Computed values

SevenNet-l3i5 (machine-learned potential) gives MgZn2S3 (Cmc21) a heat of formation of -1.01 eV atom⁻¹.
DFT-HSE06 gives HfPb2 (Cmcm) a heat of formation of 0.07 eV atom⁻¹.
PET-OMat-S (machine-learned potential) gives tetragonal ZrMo2N3 (P4/nmm) a heat of formation of -0.76 eV atom⁻¹.
DFT (LDA) gives rhombohedral Cd4SSeTe2 (R3m) a heat of formation of -0.42 eV atom⁻¹.
DFT (LDA) predicts that monoclinic Ba2Al2O5 (C2/m) (remark: doubtful: it includes the strain energy of another functional's geometry) has a heat of formation of -3.25 eV atom⁻¹.
DFT-PBEsol predicts that monoclinic barium thiosilicate (P2_1/m) has a heat of formation of -1.70 eV atom⁻¹.
DFT (LDA) predicts that monoclinic La5Ta2O12 (C2/m) (remark: doubtful: it includes the strain energy of another functional's geometry) has a heat of formation of -3.66 eV atom⁻¹.
optB88-vdW gives tetragonal Y3RuNi2 (P4/mmm) (remark: doubtful: it includes the strain energy of another functional's geometry) a heat of formation of -0.47 eV atom⁻¹.
DFT-r2SCAN predicts that tetragonal Ni2GaAl (P4/mmm) has a heat of formation of -0.52 eV atom⁻¹.
DFT-HSE06 predicts that orthorhombic ruthenium monosilicide (Pnma) (remark: doubtful: it includes the strain energy of another functional's geometry) has a heat of formation of -0.72 eV atom⁻¹. Experiment gives RuSi (phase not stated) a formation enthalpy of -84.5 kJ/mol (298 K).
PET-OMat-S (machine-learned potential) gives tetragonal MgNiP (P4/nmm) a heat of formation of -0.59 eV atom⁻¹.
DFT-PBEsol predicts that Ba2LuPO6 (Fm-3m) has a heat of formation of -2.93 eV atom⁻¹.
DFT-HSE06 gives Li2SiS3 (Cc) a heat of formation of -1.17 eV atom⁻¹.
GAM gives tetragonal NaLiGa2S4 (I-4) a heat of formation of -0.90 eV atom⁻¹.
DFT-HSE06 predicts that trigonal TaCrC (P3m1) has a heat of formation of 0.03 eV atom⁻¹.
DFT-PBEsol predicts that Mg6AuGa (I4/mmm) has a heat of formation of -0.18 eV atom⁻¹.